Calculated properties

bare Cu(111) slab, C atom (bonded to 3 H and C) of intact adsorbed C2H5, surface coverage 1.14 nm⁻² by PBEsol ΔSCF on r²SCAN+rVV10 geometries → core-level C 1s binding energy (from the Fermi level, calibrated to one measured line) 284.36 eV
bare Ru(0001) slab, C atom (bonded to H and 2 C, and to Ru of the surface; one of 4 alike) of intact adsorbed CpH, surface coverage 0.99 nm⁻² by PBEsol ΔSCF on r²SCAN+rVV10 geometries (remark: its lab check passed, but had no case like this) → core-level C 1s binding energy (from the Fermi level, calibrated to one measured line) 284.12 eV
bare Si(100), with buckled dimers (p(2×2)), C atom (bonded to 2 C and O) of intact adsorbed phenol, coverage 0.85 per nm² by HSE06 ΔSCF on r²SCAN+rVV10 geometries (remark: less sure, as electrons probably drifted into a level that the hole pulls down) → core-level C 1s binding energy (from the vacuum level of the adsorbate-free surface, calibrated to one measured line) 290.82 eV
bare monoclinic ZrO2(-111), C atom (bonded to O and Co, and to O of the surface) of intact adsorbed dicobalt hexacarbonyl tert-butylacetylene, coverage 0.75 per nm² by PBEsol ΔSCF on r²SCAN+rVV10 geometries (remark: its lab check passed, but had no case like this; at best metastable, as a reacted form is lower; less sure, as electrons probably drifted into a level that the hole pulls down) → core-level C 1s binding energy (from the vacuum level of the adsorbate-free surface, calibrated to one measured line) 292.05 eV
clean a-HfO2 slab, C atom (in C2H5O; bonded to 3 H and C) of reacted EtOH (split into C2H5O (on Hf) and H (on O)), surface coverage 0.84 nm⁻² by r²SCAN ΔSCF on r²SCAN+rVV10 geometries (remark: its lab check passed, but had no case like this; one small patch, and a learned potential made the glass; other products may be lower) → core-level C 1s binding energy (from the vacuum level of the adsorbate-free surface, calibrated to one measured line) 290.22 eV
Mo(110), with half a layer of O in threefold hollows (2×1), C atom (in C4H9O; bonded to 3 H and C; one of 3 alike) of reacted Hf(OtBu)4 (split into C12H27HfO3 (on O) and C4H9O (on Mo)), coverage 0.55 per nm² by r²SCAN ΔSCF on r²SCAN+rVV10 geometries (remark: its lab check passed, but had no case like this; other products may be lower) → core-level C 1s binding energy (from the Fermi level, calibrated to one measured line) 284.27 eV
α-cristobalite SiO2(101) slab terminated by 2.4 Me3SiO and 2.4 OH groups per nm² of surface, C atom (in C10H10Ni; bonded to H and 2 C, and to Si of the surface) of reacted NiCp2 (turned into C11H13Ni (with CH3 from the slab, on Si)), surface coverage 0.61 nm⁻² by r²SCAN ΔSCF on r²SCAN+rVV10 geometries (remark: its lab check passed, but had no case like this; one of several forms of this termination; other products may be lower) → core-level C 1s binding energy (from the vacuum level of the adsorbate-free surface, calibrated to one measured line) 288.52 eV
bare (010) surface of NiSi (space group Pnma, b < a and b < c), C atom (bonded to 3 C and Ru) of intact adsorbed Ru(EtCp)2, surface coverage 0.44 nm⁻² by r²SCAN ΔSCF on r²SCAN+rVV10 geometries (remark: its lab check passed, but had no case like this; the thin slab distorts; the surface is metastable, as it has a lower form; partly dissociated, with a bond stretched by over 18%) → core-level C 1s binding energy (from the Fermi level, calibrated to one measured line) 284.75 eV
Ge(100)-(2×1), with one OH and one H on each dimer, and every OH on the same side of the row, C atom (in C9H17N2Zr; bonded to 3 H and N; one of 4 alike) of the adsorbed product of the step O-H* + ZrCp(NMe2)3 → O-Zr(C5H5)(NMe2)2* + HNMe2, coverage 0.78 per nm² by r²SCAN ΔSCF on r²SCAN+rVV10 geometries (remark: its lab check passed, but had no case like this; the product may have lower forms) → core-level C 1s binding energy (from the vacuum level of the adsorbate-free surface, calibrated to one measured line) 289.89 eV
bare (111) slab of bixbyite-phase In2O3, C atom (bonded to 3 H and O) of intact adsorbed MeOH, surface coverage 0.56 nm⁻² by r²SCAN ΔSCF on r²SCAN+rVV10 geometries → core-level C 1s binding energy (from the vacuum level of the adsorbate-free surface, calibrated to one measured line) 291.99 eV
bare (10-10) β-Si3N4, C atom (bonded to 3 H and N; one of 8 alike) of intact adsorbed Hf(NMe2)4, surface coverage 0.76 nm⁻² by HSE06 ΔSCF on r²SCAN+rVV10 geometries (remark: its lab check passed, but had no case like this; at best metastable, as a reacted form is lower; a bond of the surface opens) → core-level C 1s binding energy (from the vacuum level of the adsorbate-free surface, calibrated to one measured line) 292.64 eV
bare Pt(111) slab, C atom (bonded to 3 H and Si; one of 3 alike) of intact adsorbed SiMe3Cl, surface coverage 0.94 nm⁻² by r²SCAN ΔSCF on r²SCAN+rVV10 geometries (remark: its lab check passed, but had no case like this; at best metastable, as a reacted form is lower) → core-level C 1s binding energy (from the Fermi level, calibrated to one measured line) 283.53 eV
GaN(0001) with three NH2 and one NH3 per four outermost Ga atoms, one on each, C atom (in CHO2, which has no bond to the surface; bonded to H and 2 O) of reacted HCOOH (split into CHO2 (with no bond to the surface) and H (on N)), surface coverage 0.95 nm⁻² by HSE06 ΔSCF on r²SCAN+rVV10 geometries (remark: its lab check passed, but had no case like this; the slab has an unscreened polarization field; the slab's own field lowers the top's lines by roughly 0.2 eV against the substrate's; other products may be lower; less sure, as electrons probably drifted into a level that the hole pulls down) → core-level C 1s binding energy (from the vacuum level of the adsorbate-free surface, calibrated to one measured line) 291.85 eV
dimerized (100) surface of Si0.5Ge0.5 with (2×1) periodicity and one chlorine atom adsorbed on each dimer atom, C atom (in C8H24HfN4; bonded to 3 H and N; C-N 1.48 Å; one of 2 alike) of reacted Hf(NMe2)4 (turned into C8H24ClHfN4 (with Cl from the slab, on Si)), surface coverage 0.82 nm⁻² by r²SCAN ΔSCF on r²SCAN+rVV10 geometries (remark: its lab check passed, but had no case like this; one random arrangement of the alloy; other products may be lower) → core-level C 1s binding energy (from the vacuum level of the adsorbate-free surface, calibrated to one measured line) 290.58 eV
hydroxylated α-Al2O3(0001) slab carrying 15.3 bridging OH groups per square nanometer of surface, C atom (in a molecule with no bond to the surface; bonded to 3 H and O) of intact adsorbed SiMe3(OMe), surface coverage 0.73 nm⁻² by r²SCAN ΔSCF on r²SCAN+rVV10 geometries (remark: its lab check passed, but had no case like this) → core-level C 1s binding energy (from the vacuum level of the adsorbate-free surface, calibrated to one measured line) 291.17 eV
bare TiN (100) substrate, C atom (in C3H10NSi; bonded to 3 H and Si; one of 3 alike) of the adsorbed product of the step SiMe3(NHSiMe3) → SiMe3* + NHSiMe3*, surface coverage 0.86 nm⁻² by PBEsol ΔSCF on r²SCAN+rVV10 geometries (remark: its lab check passed, but had no case like this; the program warned about the relaxation's electronic state; the product may have lower forms; the hole is probably overscreened in this small cell; a charge-transfer final state, so the main line may lie higher) → core-level C 1s binding energy (from the Fermi level, calibrated to one measured line) 285.43 eV
bare diamond(100), with symmetric dimers (2×1), surface C atom (bonded to H and 3 C; 0.1 Å above the adsorbate-free surface's top heavy atom) beside reacted acetylacetone (enol) (split into C5H7O2 (on C) and H (on C)), coverage 0.99 per nm² by PBEsol ΔSCF on r²SCAN+rVV10 geometries (remark: other products may be lower) → core-level C 1s binding energy (from the vacuum level of the adsorbate-free surface, calibrated to one measured line) 290.27 eV, core-level C 1s binding-energy shift (relative to the substrate's own line) -0.80 eV